CrLaSrO4 [I4mm, no. 107]
functional: PBE
calculated band gap: 1.3 eV

Ta2Hf2Fe2O11 [P-1, no. 2]
functional: PBE
calculated band gap: 0.4 eV

LuHO [Pnma]
functional: HSE06
calculated band gap: 4.8 eV

CsTlF3 [Fm-3m]
functional: HSE06
calculated band gap: 3.3 eV

Sc3Li3C2Cl4 [P-3m1, no. 164]
functional: HSE06
calculated band gap: 1.5 eV

PuCm2O5 [R-3m]
functional: HSE06
calculated band gap: 3.0 eV

BeSiN2 [P-4m2]
functional: HSE06
calculated band gap: 4.7 eV

PtMg2O4 [Imma, no. 74]
functional: HSE06
calculated band gap: 2.9 eV

GaBaNaH6 [P3m1, no. 156], nonmagnetic calculation
functional: r2SCAN
calculated band gap: 1.5 eV

MoCr2C2 [Cmcm], no spin
functional: r2SCAN
calculated band gap: 0.0 eV

Bi2TlNaK2 [Ibam, no. 72]
functional: HSE06
calculated band gap: 0.1 eV

LuCsF4 [P4/mbm, no. 127]
functional: HSE06
calculated band gap: 8.0 eV